Calculated properties

According to r2SCAN+rVV10, a single Cu adatom on Ta(110) with Zr in a quarter of its top layer (remark: the slab's magnetism may be an artefact; the added element's arrangement is assumed) has a distance to the nearest Ta atom (at its lowest site) of 2.60 Å, a height above the clean surface's outermost atom (at its lowest site) of 1.60 Å, a Bader charge (at its lowest site) of -0.55 e and a magnitude of its Hirshfeld spin moment (at its lowest site) of 0.00 μB.